Compound & System & Method & Remark & Equilibrium charge state over the entire bandgap of amorphous InGaZnO$_{4}$ [e] \\
\hline
Ti substituting for Ga, with H added, near the a-HfO$_{2}$/a-InGaZnO$_{4}$ interface & within non-crystalline InGaZnO$_{4}$, 2.9 Å from interface no. 1 & HISS & one site in one model; shallow levels aren't counted & 2 \\
Si substituting for Al near the a-Al$_{2}$O$_{3}$/a-InGaZnO$_{4}$ interface & 0.9 Å deep in the a-Al$_{2}$O$_{3}$ layer measured from interface 1, bonded to 4 O & r²SCAN & one site in one model; shallow levels aren't counted & 1 \\